{"compound": "C₂O₂Cl₄", "space_group": "P2₁/c", "method": "r²SCAN+rVV10", "n-type DOS effective mass [m₀]": 12, "N_C (300 K) [per cm³]": 9.8e+20, "spacing of the two lowest CBs [eV]": 0.00, "hole effective mass m_h* [m₀]": 6.3, "effective hole mass for density of states calculations [m₀]": 6.8, "N_v at 300 K [per cm³]": 4.4e+20}
{"compound": "La2Ir2AsPO2", "space_group": "P4mm", "method": "r²SCAN", "formation enthalpy [eV per atom]": -2.1}
{"compound": "MgCo₂", "space_group": "P6₃/mmc", "method": "r²SCAN", "formation enthalpy [eV per atom]": 0.0}
{"compound": "BaSr2Ga4", "space_group": "Immm", "method": "r²SCAN", "(ρλ)_max (worst transport axis) [×10⁻¹⁶ Ω m²]": 43.1}
{"compound": "Rb₃KCr₂Cl₉", "space_group": "P3̄m1", "method": "r²SCAN+U+rVV10 shifted to the HSE06 gap", "calculated optical absorption onset relative to E_g [eV]": 0.01, "direct absorption onset at α = 10 μm⁻¹ [eV]": 0.69, "direct optical absorption coefficient α at λ = 589 nm [per μm]": 0.85, "maximum theoretical PV efficiency for a 0.5-micrometer-thick absorber (direct absorption only) [%]": 14.4}
{"compound": "Y₂Ir₃Cu", "space_group": "R3̄m", "method": "r²SCAN", "remark": "metallic, and in good metals electrons carry most of the heat", "Wiedemann–Franz electronic thermal conductivity at 300 K [W m⁻¹ K⁻¹]": 19, "bulk-to-shear modulus ratio": 2.63, "P-wave velocity V_P [km s⁻¹]": 4.59, "transverse sound velocity [km s⁻¹]": 2.31, "average sound speed v_avg [km s⁻¹]": 2.59, "Θ_D [K]": 297, "minimum lattice thermal conductivity κ_min [W m⁻¹ K⁻¹]": 0.76}
{"compound": "aurostibite (AuSb₂)", "method": "r²SCAN", "orbital-resolved DOS at E_F for Au 5d (eV⁻¹ per Au atom)": 0.16, "orbital-resolved DOS at E_F for Sb 5s (eV⁻¹ per Sb atom)": 0.066, "orbital-resolved DOS at E_F for Sb 5p (eV⁻¹ per Sb atom)": 0.45}
{"compound": "LiMn3Se2S4", "space_group": "P-3m1", "method": "HSE", "calculated energy band gap [eV]": 0.0}